{"compound": "CuMnInTe3", "space_group": "Cm", "method": "r²SCAN+rVV10", "net spin moment [Bohr magnetons per atom]": 0.00}
{"compound": "triclinic C17H13ClCuN4O4", "space_group": "P-1", "method": "r²SCAN+rVV10", "calculated VBM–CBM gap [eV]": 1.38}
{"compound": "orthorhombic ZnInMoO4", "space_group": "Imma", "method": "r²SCAN+U", "minimum Zn–O interatomic distance [angstrom]": 2.00, "minimum Mo–O interatomic distance [angstrom]": 2.14, "minimum In–O interatomic distance [angstrom]": 2.17}
{"compound": "Pd4SnSb", "space_group": "Pnma", "system": "121Sb Mössbauer spectrum", "method": "r2SCAN", "δ(Sb) relative to InSb [mm/s]": 1.00, "quadrupolar coupling constant at the Sb nucleus [mm/s]": -6.41, "principal EFG component Vzz at the Sb site [×10²¹ V/m²]": 14.6, "η of the EFG at Sb": 0.65}
{"compound": "La6GeSb2Se3", "space_group": "C2/m", "method": "r²SCAN+rVV10", "resistivity–mean free path product along the worst axis [×10⁻¹⁶ Ω m²]": 29.1}
{"compound": "cubic La3Ru4Ge4", "space_group": "I-43m", "method": "r2SCAN", "n(Ge 4s) per atom summed over filled states": 1.3, "band center ε_4s − EF of occupied Ge states [eV]": -8.94, "n(Ge 4p) per atom summed over filled states": 2.7, "band center ε_4p − EF of occupied Ge states [eV]": -3.00}
{"compound": "rhombohedral BaNiGe2", "space_group": "R-3m", "method": "r2SCAN", "bulk modulus K [GPa]": 72}
{"compound": "monoclinic Na2Ag2MnCl6", "space_group": "C2/m", "method": "r²SCAN+U+rVV10", "energy separation to the next valence band of the same spin [eV]": 0.04}
{"compound": "orthorhombic Mg8Zn2Al", "space_group": "Immm", "method": "r2SCAN", "stiffness coefficient c44 [GPa]": 31.6, "stiffness coefficient c55 [GPa]": 17.8, "stiffness coefficient c66 [GPa]": 36.8}
{"compound": "tetragonal ScZr2ZnN", "space_group": "P4/mmm", "method": "r2SCAN", "unscreened Drude plasma energy [eV]": 3.84, "energy of the lowest plasmon mode [eV]": 4.65, "extent of the optically clear region above the plasmon energy [eV]": 0.00, "αs (opaque sample) [%]": 49, "luminous transmittance T_lum for a 10 nm thin film [%]": 21, "width of the photon-energy range with hyperbolic dispersion [eV]": 0.00}
{"compound": "monoclinic C11H18O3", "space_group": "P2_1", "method": "r²SCAN+SOC", "valence-band spin splitting [meV]": 0.00, "SOC-induced conduction-band spin splitting [meV]": 0.00}
{"compound": "tetragonal GdTm(PO4)2", "space_group": "I-4m2", "method": "r2SCAN", "remark": "4f levels left out", "calculated direct gap Eg^dir [eV]": 5.37}
{"compound": "SrAu6Ga", "space_group": "R-3m", "method": "r2SCAN", "average partial charge on strontium by Bader partitioning [e]": 1.54, "average partial charge on gold by Bader partitioning [e]": -0.39, "average partial charge on gallium by Bader partitioning [e]": 0.82}
{"compound": "orthorhombic BaZn4Ga2", "space_group": "Cmmm", "method": "r2SCAN", "average partial charge on barium by Bader partitioning [e]": 1.18, "average partial charge on zinc by Bader partitioning [e]": -0.09, "average partial charge on gallium by Bader partitioning [e]": -0.41}
{"compound": "monoclinic C10H14CrN2NaO8", "space_group": "C2/c", "method": "r²SCAN+rVV10", "distance to the convex hull [meV atom⁻¹]": 155, "cohesion energy [eV/atom]": 4.78, "volumetric mass density [g/cc]": 1.95}
{"compound": "orthorhombic Ta2NiAs", "space_group": "Amm2", "method": "r2SCAN", "real part of the dielectric function at 633 nm": 8.4, "Im(ε) at 633 nm": 24}